First-principles data

With CCSD(T)//PBE0-D3(BJ), we obtain for the gas-phase reaction In(OiPr)3 + HF → InF(OiPr)2 + iPrOH (remark: not checked against measurements) a ΔH_rxn at 298 K of -14.6 kJ/mol.

Calculations on the gas-phase reaction CH3CH2SH + SiCl(OSiH3)3 → HCl + Si(OSiH3)3(SCH2CH3) (second reactant: a molecular model of a chloride; surface modeled: silica) with PBE0-D3(BJ)//ωB97X-D3(BJ) (remark: not checked against measurements) yield a ΔrH(298 K) of 34.7 kJ/mol.

With CCSD(T)//PBE0-D3(BJ), we obtain for the gas-phase reaction Pt(acac)2 → Pt(acac)(CH3) + CH3C(O)CHCO (acac: acetylacetonate) (remark: not checked against measurements) a ΔrH(298 K) of 309.3 kJ/mol.

Calculations on AlH(CH3)2 + N2H4 → Al(NH2NH)(CH3)2 + H2 (gas-phase protonolysis) with CCSD(T)//ωB97X-D3(BJ) yield a ΔrH(298 K) of -92.0 kJ/mol.

Calculations on the gas-phase reaction TaO(OiPr)3 → Ta(O)H(OiPr)2 + Me2CO with r2SCAN-D4//PBE0-D3(BJ) (remark: not checked against measurements) yield a ΔH_rxn at 298 K of 204.0 kJ/mol.

Calculations on the gas-phase abstraction SiH2Cl2 + H → SiHCl2 + H2 with r2SCAN-D4//ωB97X-D3(BJ) yield a ΔrH(298 K) of -64.5 kJ/mol.

Calculations on the exchange reaction Ga(CH3)3(g) + SiCl4(g) → Ga(CH3)2Cl(g) + SiCl3CH3(g) with r2SCAN-D4//ωB97X-D3(BJ) (remark: not checked against measurements) yield a ΔrH(298 K) of -84.0 kJ/mol.

With ωB97M(2)//PBE0-D3(BJ), we obtain for the gas-phase reaction Rh2Cl2(CO)4 → Rh2Cl2(CO)3 + CO (remark: not checked against measurements) a ΔrH(298 K) of 213.7 kJ/mol.

Calculations on the gas-phase reaction In(NEtMe) → InH + MeN=CHMe with ωB97M(2)//PBE0-D3(BJ) (remark: not checked against measurements) yield a ΔH_rxn at 298 K of 132.2 kJ/mol.

Calculations on the gas-phase oxidative addition Rh(EtCp) + SiH2Cl2 → Rh(SiH2Cl)(EtCp)Cl with r2SCAN-D4//ωB97X-D3(BJ) (remark: the same calculation in ωB97M-V missed its lab check on transition metals' reaction enthalpies) yield a ΔrH(298 K) of -220.7 kJ/mol.

Calculations on the exchange reaction AlCl3(g) + AlI3(g) → AlCl2I(g) + AlClI2(g) with ωB97M-V//ωB97X-D3(BJ) (remark: not checked against measurements) yield a ΔrH(298 K) of 1.5 kJ/mol, a Gibbs free energy of reaction at 100 °C and 1 bar of -6.4 kJ/mol, a Gibbs free energy of reaction at 200 °C and 1 bar of -8.6 kJ/mol, a Gibbs free energy of reaction at 300 °C and 1 bar of -10.9 kJ/mol and a Gibbs free energy of reaction at 400 °C and 1 bar of -13.2 kJ/mol.

With r2SCAN+rVV10//PBE0-D3(BJ), we obtain for the gas-phase reaction Al(Me-amd)Cl2 → Al(Me-amd)Cl + Cl (Me-amd: N,N'-dimethylacetamidinate) (remark: not checked against measurements) a ΔrH(298 K) of 510.2 kJ/mol.

With ωB97M-V//PBE0-D3(BJ), we obtain for the gas-phase reaction ZnH(iPr) → Zn + C3H8 (remark: not checked against measurements) a ΔH_rxn at 298 K of -56.2 kJ/mol, a ΔG_rxn at 298 K and 1 bar of -87 kJ/mol, a ΔG_rxn at 500 K and 1 bar of -107 kJ/mol and a ΔG_rxn at 700 K and 1 bar of -126 kJ/mol.

Calculations on the gas-phase silylation CuI + SiH4 → Cu(SiH3) + HI with PW6B95-D3(BJ)//ωB97X-D3(BJ) (remark: not checked against measurements) yield a ΔrH(298 K) of 102.7 kJ/mol.

Calculations on the gas-phase ligand exchange Al(CH3CH(CH3)O)(CH3)2 + SiH2Cl2 → Al(CH3)2Cl + SiH2ClOCH(CH3)2 with CCSD(T)//ωB97X-D3(BJ) (remark: not checked against measurements) yield a ΔrH(298 K) of -45.2 kJ/mol.

With CCSD(T)//PBE0-D3(BJ), we obtain for the gas-phase reaction PH2(vinyl) → PH3 + C2H2 (remark: not checked against measurements) a ΔH_rxn at 298 K of 144.1 kJ/mol.

Calculations on the gas-phase oxidative addition Rh(CH2CHCH2)(CO)2 + HCl → RhH(CH2CHCH2)Cl(CO)2 with CCSD(T)//ωB97X-D3(BJ) (remark: the same calculation in ωB97M-V missed its lab check on transition metals' reaction enthalpies; the path may end in a higher isomer of the product) yield a ΔrH(298 K) of -23.9 kJ/mol.

Calculations on the gas-phase reaction Zr(CH3O)(MeCp)2(CH3) → Zr(MeCp)2(CH3) + CH3O with r2SCAN+rVV10//PBE0-D3(BJ) (remark: not checked against measurements) yield a ΔrH(298 K) of 409.2 kJ/mol.

Calculations on the gas-phase reaction GaBr3 + H2S → GaBr2(SH) + HBr with r2SCAN-D4//PBE0-D3(BJ) (remark: not checked against measurements) yield a ΔH_rxn at 298 K of 26.9 kJ/mol.

With PBE0-D3(BJ)//ωB97X-D3(BJ), we obtain for the gas-phase oxidative addition Ni(CO)3 + H2O → NiH(OH)(CO)3 (remark: the same calculation in ωB97M-V missed its lab check on transition metals' reaction enthalpies) a ΔrH(298 K) of 143.2 kJ/mol.

With r2SCAN-D4//PBE0-D3(BJ), we obtain for the gas-phase reaction Zr(NHMe)(OMe)3 → ZrH(OMe)3 + HN=CH2 (remark: not checked against measurements) a ΔH_rxn at 298 K of 204.9 kJ/mol.

With ωB97M(2)//PBE0-D3(BJ), we obtain for the gas-phase reaction AlMe2(tBu) → AlHMe2 + Me2C=CH2 (remark: not checked against measurements) a ΔH_rxn at 298 K of 87.4 kJ/mol.

Calculations on the gas-phase reaction Al(MeCp) → Al + MeCp with optB88-vdW//PBE0-D3(BJ) (remark: not checked against measurements) yield a ΔrH(298 K) of 360.5 kJ/mol.

Calculations on the gas-phase reaction SnH3(NMe2) → SnH4 + MeN=CH2 with ωB97M(2)//PBE0-D3(BJ) (remark: not checked against measurements) yield a ΔH_rxn at 298 K of 79.6 kJ/mol.

With CCSD(T)//PBE0-D3(BJ), we obtain for the gas-phase reaction Mn(MeCp)(CO)3 + H2O → Mn(OH)(CO)3 + MeCpH (remark: not checked against measurements; a large T1 diagnostic) a ΔH_rxn at 298 K of 222.9 kJ/mol.

Calculations on the gas-phase reaction SiH3Cl → SiH3 + Cl with ωB97M-V//PBE0-D3(BJ) (remark: not checked against measurements) yield a ΔrH(298 K) of 460.5 kJ/mol.

With RPBE//PBE0-D3(BJ), we obtain for the gas-phase reaction Al(acac)(CH3)2 → Al(acac)(CH3) + CH3 (acac: acetylacetonate) (remark: not checked against measurements) a ΔrH(298 K) of 299.0 kJ/mol.

Calculations on the gas-phase reaction GaCp3 + H2O → GaCp2(OH) + CpH with CCSD(T)//PBE0-D3(BJ) (remark: not checked against measurements) yield a ΔH_rxn at 298 K of -11.2 kJ/mol.

Calculations on the gas-phase reaction SiCl3OC(CH3)(CHC(CH3)(O)) → SiCl3OC(CH3)(CHCO) + CH3 with optB88-vdW//PBE0-D3(BJ) (remark: not checked against measurements) yield a ΔrH(298 K) of 358.7 kJ/mol.

Calculations on the gas-phase reaction CoCp2 + H2 → CoCpH + CpH with PBE0-D3(BJ) (remark: not checked against measurements; a ground state's spin is unsure) yield a ΔH_rxn at 298 K of 144.7 kJ/mol and an entropy change of the reaction at 298 K and 1 bar of 81 J/(mol K).

With optB88-vdW//PBE0-D3(BJ), we obtain for the gas-phase reaction Al(CH3CH(CH2)CH3)2(dmap) → Al(CH3CH(CH2)CH3)2 + dmap (dmap: 1-dimethylamino-2-propoxide) (remark: not checked against measurements) a ΔrH(298 K) of 513.0 kJ/mol.

With ωB97M(2)//PBE0-D3(BJ), we obtain for the gas-phase reaction TiCp(OMe)3 → TiCpH(OMe)2 + HCHO (remark: not checked against measurements) a ΔH_rxn at 298 K of 206.9 kJ/mol.